First-principles data

With DFT (r2SCAN), we obtain for orthorhombic Ag3Pt2 (Immm) a formation energy per atom of 0.01 eV atom⁻¹. Calculations on monoclinic InCdCuS3 (Cm) with DFT-PBEsol yield a formation energy per atom of -0.53 eV atom⁻¹. With PET-MAD-S 1.6 (machine-learned potential), we obtain for trigonal Al2MoTi3 (P-3m1) a formation energy per atom of -0.40 eV atom⁻¹. With DFT (r2SCAN), we obtain for tetragonal CuIr2Y3 (P4/mmm) a formation energy per atom of -0.69 eV atom⁻¹. Calculations on tetragonal BeCsAs (P4/nmm) with r2SCAN+rVV10 yield a formation energy per atom of -0.45 eV atom⁻¹. Calculations on CaCuN (P42/mmc) with SCAN (remark: doubtful: it includes the strain energy of another functional's geometry) yield a formation energy per atom of -0.64 eV atom⁻¹. Calculations on monoclinic YAcNa2Te2S2 (P2/m) with PET-OMat-S (machine-learned potential) yield a formation energy per atom of -1.52 eV atom⁻¹. With DFT (LDA), we obtain for Cs2NiBr5 (I4mm) (remark: doubtful: it includes the strain energy of another functional's geometry) a formation energy per atom of -1.35 eV atom⁻¹. With DFT-PBEsol, we obtain for ZnCdGe2P3As (P1) a formation energy per atom of -0.13 eV atom⁻¹. Calculations on orthorhombic ordered Hg0.75Zn0.25S0.5Se0.5 (Cmm2) with WC (remark: doubtful: it includes the strain energy of another functional's geometry) yield a formation energy per atom of -0.30 eV atom⁻¹. With DFT-PBEsol, we obtain for orthorhombic ordered CsCl0.2I0.8 (Immm) a formation energy per atom of -1.76 eV atom⁻¹. Calculations on tetragonal Ag8W (I4/mmm) with optB88-vdW (remark: doubtful: it includes the strain energy of another functional's geometry) yield a formation energy per atom of 0.32 eV atom⁻¹. With SevenNet-0+D3(BJ) (machine-learned potential), we obtain for SrTlO6I (P312) a formation energy per atom of -1.28 eV atom⁻¹. With SevenNet-0 (machine-learned potential), we obtain for ZrPtPdMg (F-43m) a formation energy per atom of -0.85 eV atom⁻¹. With hybrid DFT (HSE06), we obtain for NbTi3C2 (Pm) a formation energy per atom of -0.73 eV atom⁻¹. Calculations on Mg2Zn2Se3Te (Pm) with DFT (r2SCAN) yield a formation energy per atom of -1.06 eV atom⁻¹.